DFT results

| compound | space group | case | theory | remark | result |
|---|---|---|---|---|---|
| CrMo3C2N2 | P3m1, trigonal | - | HISS+SOC | - | electronic DOS in a window of about ±0.2 eV centered on the Fermi energy 0.274 states/eV per atom |
| Ta2NbSiC4 | P3m1, trigonal | - | DFT-PBEsol | - | electronic DOS in a window of about ±0.2 eV centered on the Fermi energy 0.465 states/eV per atom |
| CeCuPb | P63/mmc | - | DFT-HSE06 | - | electronic DOS in a window of about ±0.2 eV centered on the Fermi energy 0.166 states/eV per atom; spin polarization near E_F 39.07 %; max. atomic spin moment m_s 1.026 μ_B |
| PdNiSn4 | P4/mmm | +1.5% uniaxial strain along [001] | DFT-r2SCAN | - | electronic DOS in a window of about ±0.2 eV centered on the Fermi energy 0.388 states/eV per atom; E(ε) − E(0) 1.424 meV atom⁻¹; uniaxial stress (tension positive) 1.498 GPa |
| α-WB | I41/amd | - | AM05 | - | electronic DOS in a window of about ±0.2 eV centered on the Fermi energy 0.294 states/eV per atom |
| ordered ZrS1.5Se0.5 | Fmm2, orthorhombic | at 4 GPa | vdW-DF | - | electronic DOS in a window of about ±0.2 eV centered on the Fermi energy 0.424 states/eV per atom |
| Ir2SnPb7 | Cm | - | DFT-PBEsol | - | electronic DOS in a window of about ±0.2 eV centered on the Fermi energy 0.427 states/eV per atom |
| CaInF6 | Fm-3m | +3% biaxial strain in the (001) plane | LDA+SOC | doubtful: the average over energy may be far from the value at the Fermi level itself, and can even change the other way | electronic DOS in a window of about ±0.2 eV centered on the Fermi energy 1.722 states/eV per atom |
| Rh5Al3 | Cmmm, orthorhombic | at the lattice parameters of Pd5Al3 | DFT (LDA) | - | electronic DOS in a window of about ±0.2 eV centered on the Fermi energy 0.867 states/eV per atom |
| YPd2Al3 | P6/mmm, hexagonal | at the lattice parameters of UPd2Al3 | WC | - | electronic DOS in a window of about ±0.2 eV centered on the Fermi energy 0.417 states/eV per atom |
| Ca2TiRh3 | R-3m, rhombohedral | - | vdW-DF3-opt1 | - | electronic DOS in a window of about ±0.2 eV centered on the Fermi energy 0.777 states/eV per atom |
| ZrPt2SSe5 | P3m1, trigonal | at the lattice parameters of VPt2SSe5 | r²SCAN+D3(BJ) | - | electronic DOS in a window of about ±0.2 eV centered on the Fermi energy 0.130 states/eV per atom |
| Fe2Al3 | P-3m1 | on the lattice of Fe2Ga3 | DFT-HSE06 | - | electronic DOS in a window of about ±0.2 eV centered on the Fermi energy 0.199 states/eV per atom; spin polarization near E_F -17.27 %; max. atomic spin moment m_s 2.628 μ_B |
| MnFe2Si3 | Cmmm, orthorhombic | - | DFT-r2SCAN | - | electronic DOS in a window of about ±0.2 eV centered on the Fermi energy 0.428 states/eV per atom; spin polarization near E_F -41.67 %; max. atomic spin moment m_s 2.067 μ_B; orbital contribution to the magnetic moment of the most magnetic element 0.011 μ_B |
| Mo2VSi2 | P4/mbm, tetragonal | (001)-plane biaxial strain: +2.4%, cell clamped out of plane | DFT (LDA) | - | electronic DOS in a window of about ±0.2 eV centered on the Fermi energy 0.904 states/eV per atom |
| Y2IrPd3 | R-3m, rhombohedral | - | DFT (LDA) | - | electronic DOS in a window of about ±0.2 eV centered on the Fermi energy 0.773 states/eV per atom |
| Ga3B2Sb5 | I-4m2, tetragonal | - | DFT-PBEsol | - | electronic DOS in a window of about ±0.2 eV centered on the Fermi energy 0.052 states/eV per atom |
| ordered Hf0.5Ti0.5As0.5Sb0.5 | P6_3mc, hexagonal | - | revTPSS | - | electronic DOS in a window of about ±0.2 eV centered on the Fermi energy 0.654 states/eV per atom |
| RuNi2Cu5 | C2/m, monoclinic | - | DFT-PBEsol | - | electronic DOS in a window of about ±0.2 eV centered on the Fermi energy 0.946 states/eV per atom; spin polarization near E_F -22.93 %; max. atomic spin moment m_s 0.750 μ_B |
| NbAl4 | I4/m, tetragonal | - | optB88-vdW | - | electronic DOS in a window of about ±0.2 eV centered on the Fermi energy 0.554 states/eV per atom |
| TiNi3 | I4/mmm, tetragonal | - | optB88-vdW | - | electronic DOS in a window of about ±0.2 eV centered on the Fermi energy 0.748 states/eV per atom; average electron speed at the Fermi level 2.303 10⁵ m/s |
| PdCu3Au | Cm, monoclinic | at 12 GPa | DFT-PBEsol | - | electronic DOS in a window of about ±0.2 eV centered on the Fermi energy 0.313 states/eV per atom |
| ordered SnCd0.5Hg0.5Te2 | P2/m, monoclinic | - | DFT-PBEsol | - | electronic DOS in a window of about ±0.2 eV centered on the Fermi energy 0.262 states/eV per atom |
| V8Ta | I4/mmm, tetragonal | (001)-plane biaxial strain: +1.5%, cell clamped out of plane | DFT-PBEsol | - | electronic DOS in a window of about ±0.2 eV centered on the Fermi energy 1.677 states/eV per atom; E(ε) − E(0) 7.769 meV atom⁻¹; average in-plane stress (tensile positive) 6.100 GPa |